Calculated properties

* AlCrF6 (space group P-31c): PBEsol maximum site-projected spin moment 2.511 Bohr magnetons
* Ge5Si2C9 (space group Pm): GFN1-xTB (tight binding) compression modulus 116 GPa
* copper(II) tantalate(100) (space group P-1), 3.6 Å thick layer: r2SCAN+rVV10 (remark: not the ground state) maximum site-projected spin moment 0.685 Bohr magnetons
* cadmium hexafluorozirconate (space group Fm-3m), Cd_{Zr}[0] defect, 32-site supercell: HSE06 calculated widest gap in the density of states around EF 5.731 eV, calculated energy gap between occupied and unoccupied states 0.826 eV, net magnetic moment of the simulation cell (spin only) 2 Bohr magnetons, maximum site-projected spin moment 0.360 Bohr magnetons
* C11b AlCr2 (space group I4/mmm), Ni_{Al} defect, 11.1% Ni doping: LDA DOS near EF (about ±0.4 eV) 0.854 states/eV per atom
* Bi2SSeI2 (space group Pm), free-standing 2D crystal, 2-layer stack: HSE06+D3 me* 0.25 m_0
* Ga3CuAs2Se2 (space group P-4m2), Cd_{Cu} defect, 1 out of 4: HSE06 calculated widest gap in the density of states around EF 0.876 eV, calculated energy gap between occupied and unoccupied states 0.000 eV
* chromium(001) (space group Pm-3n), 12.9 Å thick layer: r2SCAN WF 4.91 eV; vs measured: Cr (phase not stated): work function = 4.5 eV (typical literature value)
* pseudobrookite magnesium dititanate, Fe_{Mg} defect, 1 out of 6: r2SCAN substitution energy E_sub 3.53 eV
* TiCoNi2Al2, (010) film, about 12 Å thick (on the ordered crystal's own axes): LDA WF 5.03 eV
* ZnTe (space group F-43m), Pt substituting for Zn, 1 in 16: PBEsol calculated widest gap in the density of states around EF 0.718 eV, calculated energy gap between occupied and unoccupied states 0.000 eV; vs measured: undoped ZnTe (cubic, F-43m): band gap = 2.26 eV (300 K)
* Zr2N2O (space group I4/mmm), N_{i}[0] defect, 25-site supercell, all Δμ = 0 relative to the elemental phases: r2SCAN+D3(BJ)-ATM (remark: doubtful: it includes the strain energy of another functional's geometry) E_f 2.60 eV
* Ga3Pu (space group P63/mmc), Al_{Ga} defect, 1 out of 18: PBEsol (remark: not the ground state) substitution energy E_sub 0.16 eV
* AlZnCa(100) (space group Imm2), 4.5 Å thick layer: BLYP calculated electronic band gap 0.00 eV
* Sc4Ir2PdZn (space group R-3m), Ga substituting for Zn, 1 in 4: r2SCAN substitution energy E_sub -0.22 eV
* Ni4La6N6SbP3 (space group Amm2): PET-OMat-S (machine-learned potential) compression modulus 130 GPa